Computed values

amorphous Ga-Zn mixed oxide with a molar Ga-to-Zn ratio of 2:1, O atom (bonded to 3 Ga at 1.81 to 1.97 Å), quenched sample no. 2, free of defects; HSE06 on r²SCAN geometries (remark: such values missed their lab check; a learned potential made the glass); quadrupole coupling C_Q of ¹⁷O: 4.81 MHz
a-InGaZnO4 obtained at a quenching rate of 270 K ps⁻¹, O atom (bonded to 3 In and 1 Zn; 2.83 Å from the defect) at an O vacancy holding one H (charge +1; as H on metal; the missing O was bonded to 2 In and 2 Zn; nearest metals Zn at 2.0 Å, Zn at 2.0 Å, In at 2.1 Å, Zn at 3.2 Å and Ga at 3.3 Å); LAK on r²SCAN geometries (remark: such values missed their lab check; a learned potential made the glass; includes a lasting rearrangement of the glass); quadrupole coupling C_Q of ¹⁷O: 2.25 MHz
amorphous In-Ga-Zn oxide (In:Ga:Zn = 10:1:1), O atom (bonded to 4 In at 2.10 to 2.26 Å) (the higher in coupling of 2 such), defect-free, quenched sample 3; LAK on r²SCAN geometries (remark: such values missed their lab check; a learned potential made the glass); quadrupole coupling C_Q of ¹⁷O: 2.00 MHz
amorphous Ga-Zn mixed oxide with a molar Ga-to-Zn ratio of 1:2, O atom (bonded to 1 Ga and 2 Zn at 1.83 to 2.02 Å), quenched sample no. 1, free of defects; r²SCAN (remark: such values missed their lab check; a learned potential made the glass); quadrupole coupling C_Q of ¹⁷O: 4.88 MHz; field-gradient asymmetry η: 0.22
a-In–Ga–Zn–O with cation ratio In:Ga:Zn = 3:1:2, O atom (bonded to 2 In and 2 Zn; 3.52 Å from the defect) at interstitial H (charge -1; as H on metal; nearest metals In at 1.8 Å, In at 2.0 Å, In at 2.8 Å, In at 3.0 Å and In at 3.4 Å); r²SCAN (remark: such values missed their lab check; a learned potential made the glass; usually not the lowest form at this charge; includes a lasting rearrangement of the glass); quadrupole coupling C_Q of ¹⁷O: -1.62 MHz; field-gradient asymmetry η: 0.65
amorphous In-Zn mixed oxide with a molar In-to-Zn ratio of 1:3, O atom (bonded to 2 In and 2 Zn; 3.14 Å from the defect) at an O vacancy holding one H (charge +1; as H on metal; the missing O was bonded to 2 In and 1 Zn; nearest metals Zn at 1.8 Å, In at 2.1 Å, Zn at 2.7 Å, In at 2.7 Å and Zn at 2.9 Å); HSE06 on r²SCAN geometries (remark: such values missed their lab check; a learned potential made the glass; includes a lasting rearrangement of the glass); quadrupole coupling C_Q of ¹⁷O: 3.57 MHz
amorphous In-Zn mixed oxide with a molar In-to-Zn ratio of 1:1, O atom (bonded to 2 In and 2 Zn; 2.63 Å from the defect) at an O vacancy (charge 0; the missing O was bonded to 4 In; nearest metals In at 1.9 Å, In at 2.1 Å, In at 2.2 Å, In at 2.4 Å and Zn at 3.5 Å); r²SCAN (remark: such values missed their lab check; a learned potential made the glass; it may ionize in a larger cell); quadrupole coupling C_Q of ¹⁷O: -2.72 MHz; field-gradient asymmetry η: 0.74
a-In–Ga–Zn–O with cation ratio In:Ga:Zn = 2:1:1, O atom (bonded to 2 In and 2 Ga; 2.49 Å from the defect) at an O vacancy holding one H (charge -1; as H on metal; the missing O was bonded to 2 Ga and 1 Zn; nearest metals Ga at 1.7 Å, Ga at 1.9 Å, Zn at 2.4 Å, Ga at 2.6 Å and Ga at 3.7 Å); HSE06 on r²SCAN geometries (remark: such values missed their lab check; a learned potential made the glass; the structure isn't a minimum in HSE06; metals trap two of the electrons, and in HSE06 such forms are almost never as stable as charge +1); quadrupole coupling C_Q of ¹⁷O: 1.93 MHz
a-In–Ga–Zn–O with cation ratio In:Ga:Zn = 4:2:3, O atom (bonded to 3 In; 2.66 Å from the defect) at an O vacancy (charge 0; the missing O was bonded to 1 In, 1 Ga and 1 Zn; nearest metals Ga at 1.5 Å, In at 1.7 Å, Zn at 2.3 Å, In at 3.2 Å and Zn at 3.4 Å); r²SCAN (remark: such values missed their lab check; a learned potential made the glass); quadrupole coupling C_Q of ¹⁷O: 4.58 MHz; field-gradient asymmetry η: 0.64
amorphous In-Ga mixed oxide with a molar In-to-Ga ratio of 3:1, O atom (bonded to 2 In and 1 Ga; 3.58 Å from the defect) at interstitial H (charge +1; as a hydroxyl; nearest metals In at 2.6 Å, In at 2.7 Å, In at 2.8 Å, In at 2.9 Å and In at 3.0 Å); LAK on r²SCAN geometries (remark: such values missed their lab check; a learned potential made the glass; includes a lasting rearrangement of the glass); quadrupole coupling C_Q of ¹⁷O: 4.31 MHz
a-In–Ga–Zn–O with cation ratio In:Ga:Zn = 1:1:4, O atom (bonded to 1 In and 3 Zn; 3.93 Å from the defect) at an O vacancy holding two H (charge 0; as two H on metals; the missing O was bonded to 2 Ga and 1 Zn; nearest metals Zn at 1.9 Å, Ga at 1.9 Å, Ga at 2.1 Å, Ga at 3.0 Å and Ga at 3.1 Å); HSE06 on r²SCAN geometries (remark: such values missed their lab check; a learned potential made the glass; includes a lasting rearrangement of the glass); quadrupole coupling C_Q of ¹⁷O: 3.22 MHz
amorphous In-Ga-Zn oxide (In:Ga:Zn = 5:1:6), O atom (bonded to 1 In and 3 Zn; 3.35 Å from the defect) at interstitial H (charge +1; as a hydroxyl; nearest metals Zn at 2.4 Å, Zn at 2.4 Å, In at 2.5 Å, Zn at 2.8 Å and In at 2.9 Å); r²SCAN (remark: such values missed their lab check; a learned potential made the glass); quadrupole coupling C_Q of ¹⁷O: 3.46 MHz; field-gradient asymmetry η: 0.54
a-In–Ga–Zn–O with cation ratio In:Ga:Zn = 1:3:2, O atom (bonded to 1 Ga and 2 Zn; 1.62 Å from the defect) at interstitial H (charge +1; as a hydroxyl; nearest metals Ga at 2.5 Å, Zn at 2.6 Å, Zn at 2.6 Å, Zn at 2.7 Å and Zn at 2.7 Å); r²SCAN (remark: such values missed their lab check; a learned potential made the glass); quadrupole coupling C_Q of ¹⁷O: 3.15 MHz; field-gradient asymmetry η: 0.81